AlB₇N₈ (Pmm2, No. 25), pressurized to 3 GPa by SevenNet-l3i5+D3(BJ) (machine-learned potential) -> mean atomic volume 8.8 Å^3/atom
Be₂YN₂Cl (P-6m2, No. 187), +1.6% (0001) biaxial strain by HSE06@PBE -> theoretical lowest direct band-gap energy E_dir 3.164 eV
ZrTiSn₂S₈, freestanding sheet, in-plane εxx = εyy = +1.5% by PET-OMat-S (machine-learned potential) -> energy difference ΔE with respect to the unstrained lattice 4.091 meV per atom, mean in-plane 2D stress (positive = tensile) 1.098 N/m
BiVAs₂Cl₂ (P-6m2, No. 187) by PBE+D3(BJ) -> density 6.316 g/cm³, mean nearest-neighbour (NN) spacing 2.786 Å, length of lattice vector a 3.159 Å, unit cell dimension c 14.62 Å, average nearest-neighbor distance at the 6-coordinate V site 2.413 Å
LiY₃Pd₂Cd₂ (R-3m, No. 166) by PET-OMat-S (machine-learned potential) -> E_f -0.32 eV/atom
Sc₅In₂N₇ (C2/m, No. 12), -1.5% (001) biaxial strain by PBEsol (remark: doubtful) -> hole conductivity effective mass (directional harmonic mean) 0.487 m_0
TaVO₅ (P4/nmm, No. 129) by PBE -> density 5.471 g/cm³, mean nearest-neighbour (NN) spacing 1.746 Å, length of lattice vector a 6.850 Å, unit cell dimension c 4.035 Å, average nearest-neighbor distance at the 6-coordinate V site 2.281 Å
Ag₆GaBi (Pmm2, No. 25) by PBE -> density of states within about 0.2 eV of the Fermi energy 0.303 states/eV per atom